DFT results

With r²SCAN shifted to the HSE06 gap, we obtain for Cs2HPO4·2H2O in P21/c a refractive index at 589 nm (at 21° from c) of 1.56, a refractive index at 589 nm (along b) of 1.57 and a refractive index at 589 nm (at 49° from a) of 1.57.

With r²SCAN+U+rVV10 shifted to the HSE06 gap, we obtain for CsAgFe<sub>2</sub>Br<sub>8</sub> in P-3, #147 a refractive index at 589 nm (across c) of 2.28 and a refractive index at 589 nm (along c) of 2.20.